First-principles data

SCAN+rVV10 run on TaCu2Al5 (space group I4/mmm) finished: computed bandgap energy = 0.00 eV
DFT-HSE06 run on B2NAs, nanosheet finished: computed minimum direct band gap = 2.159 eV
PET-MAD-S 1.6 (machine-learned potential) run on CdTa2Mo (space group P4/mmm) finished: elastic stiffness c44 = 92.17 GPa, ν (Hill average) = 0.319, longitudinal wave speed cL in a polycrystal = 4.133 km s⁻¹, transverse elastic wave velocity in the polycrystal = 2.133 km s⁻¹, θD from the mean sound velocity = 271.8 K
DFT-HSE06 run on HfTi2PdNi3P4 (space group Pm), under 8 GPa finished: computed bandgap energy = 0.00 eV
DFT-HSE06 run on Zn2Cd3S3Se2 (space group R3m) finished: crystal density = 4.886 g/cm3, average nearest-neighbor distance ⟨dNN⟩ = 2.485 angstrom, unit-cell parameter a = 4.087 angstrom, cell length c = 50.89 angstrom, mean bond length between the Zn site and its 4 nearest neighbours = 2.440 angstrom
DFT-r2SCAN run on Ag4Ir5 (space group I4/mmm) finished: cell volume per atom = 15.5 Å³ per atom
mTASK run on C4Br4S3 (space group P-1), under biaxial strain of +1.5% in the (010) plane finished: computed minimum direct band gap = 2.660 eV
DFT-r2SCAN run on CaTiCl5 (space group C2/c) (remark: doubtful) finished: hole effective mass (harmonic mean over directions) = 4.692 m₀
DFT (LDA) run on CaCu2O3 (space group Pmmn), under biaxial strain of +0.5% in the (001) plane finished: mean density of states in a window of roughly ±0.4 eV centred on EF = 0.283 states/eV per atom
MACE-MPA-0 (machine-learned potential) run on CaMg2Hf9O3 (space group P-3m1) finished: lowest zone-center optical phonon frequency (negative if imaginary) = 61.06 1/cm
GW (G0W0@r²SCAN) run on Sc2In3Al2N7 (space group I4mm), keeping the Sc2In3Ga2N7 lattice finished: computed bandgap energy = 1.19 eV
rev-vdW-DF2 run on Se (space group C2/c) finished: hole effective mass (harmonic mean over directions) = 0.912 m₀ [lab value: Se (trigonal, P3121): hole mass 1.4 m_e (density-of-states)]
DFT-r2SCAN run on Fe2Co5Ni (space group I4/mmm) finished: longitudinal wave speed cL in a polycrystal = 5.991 km s⁻¹, transverse elastic wave velocity in the polycrystal = 3.083 km s⁻¹, θD from the mean sound velocity = 462.2 K
PET-OMat-S (machine-learned potential) run on CuAgCdSiSe2Te2 (space group C2) (remark: without LO-TO splitting) finished: highest optical phonon frequency at Γ = 353 1/cm
DFT-HSE06 run on WRu4NiAl2 (space group R-3m), -1.2% biaxial strain in the (10-10) plane finished: computed bandgap energy = 0.00 eV
optPBE-vdW run on PbCdSn4S6 (space group P2/m), at 6 GPa finished: cell volume per atom = 22.9 Å³ per atom
DFT-r2SCAN run on RbInBiH (space group R3m) finished: Hill shear modulus = 11.96 GPa, Young's modulus (Voigt–Reuss–Hill average) = 30.10 GPa, elastic stiffness c11 = 46.60 GPa, elastic stiffness c12 = 18.47 GPa, elastic stiffness c13 = 7.99 GPa
r²SCAN+D3(BJ) run on TiPtSe4 (space group P-3m1) finished: crystal density = 7.104 g/cm3, average nearest-neighbor distance ⟨dNN⟩ = 2.533 angstrom, unit-cell parameter a = 3.644 angstrom, cell length c = 22.71 angstrom, mean bond length between the Se site and its 3 nearest neighbours = 2.533 angstrom
DFT-PBEsol run on Ca2TiRh3 (space group R-3m), under biaxial strain of +2.4% in the (11-20) plane finished: cell volume per atom = 18.3 Å³ per atom
rVV10 run on NbPt2Se5Te (space group P3m1) finished: mean density of states in a window of roughly ±0.2 eV centred on EF = 0.381 states/eV per atom
DFT-r2SCAN run on HfZr2Ru4Ge2Si2 (space group Immm) finished: mean density of states in a window of roughly ±0.4 eV centred on EF = 0.573 states/eV per atom
r²SCAN+rVV10 run on PdNb2Se6, sheet finished: work function φ = 5.36 eV
DFT-r2SCAN run on Y4Co3Zn (space group Pmm2), under biaxial strain of -1% in the (010) plane (remark: doubtful: it relaxed to a cell whose proportions differ from the given one's by over 8%) finished: cell volume per atom = 21.4 Å³ per atom
DFT-PBEsol run on Ir2AgCu4 (space group R3m) finished: ΔEf = 0.12 eV/atom
MS2 run on Al2TiO5 (space group Pnnm), under 10 GPa finished: conduction-band effective mass = 2.05 m₀
DFT-PBEsol run on ScFeC2 (space group Amm2) (remark: doubtful) finished: net spin moment = 0.23 μB per atom
DFT-PBEsol run on Ca2Co3Cd (space group R-3m), ↑↑↓ (remark: doubtful) finished: net spin moment = 0.03 μB per atom
DD-RSH-CAM run on Ca2PbO4 (space group I4/mmm), keeping the Ca2ZrO4 lattice finished: computed minimum direct band gap = 4.659 eV
DFT-PBEsol run on TiAgGe2 (space group P4/nmm), keeping the HfAgGe2 lattice finished: mean density of states in a window of roughly ±0.2 eV centred on EF = 0.524 states/eV per atom, Hill shear modulus = 47.12 GPa, Young's modulus (Voigt–Reuss–Hill average) = 119.5 GPa, elastic stiffness c11 = 139.7 GPa, elastic stiffness c12 = 78.82 GPa, elastic stiffness c13 = 54.13 GPa
DFT-PBEsol run on CaPdSb (space group P6_3/mmc), keeping the SrPdSb lattice finished: mean density of states in a window of roughly ±0.2 eV centred on EF = 0.826 states/eV per atom
HSE06+D3(BJ) run on C14H30Cl2N4O8 (space group P1), under 1 GPa finished: computed bandgap energy = 6.14 eV
DFT-r2SCAN run on CdZn3SSe3 (space group Cm) finished: cell volume per atom = 23.3 Å³ per atom